Within Boltzmann transport in two models of scattering (r2SCAN's bands fitted to HSE06's, with spin-orbit coupling), Li₂LaScMg₂Sb₄ (P3̄m1, No. 164) (temperature: 300, bands: hse06, doping: 20) is found to have a two-signed Seebeck coefficient at 300 K of 0.0 μV K⁻¹.
Ni₃Hf₇S₁₄ (P3̄, No. 147) (temperature: 300, bands: hse06, doping: 20) was studied in Boltzmann transport in two models of scattering (r2SCAN's bands fitted to HSE06's, with spin-orbit coupling), where its two-signed Seebeck coefficient at 300 K equals -286 μV K⁻¹.
WC-type HfS (P-6m2) was studied in Boltzmann transport in two models of scattering (r2SCAN's bands fitted to HSE06's, with spin-orbit coupling), where its two-signed Seebeck coefficient at 300 K equals -9 μV K⁻¹.
GeTe (P63mc) was studied in Boltzmann transport in two models of scattering (r2SCAN's bands fitted to HSE06's, with spin-orbit coupling), where its two-signed Seebeck coefficient at 300 K equals 0.0 μV K⁻¹.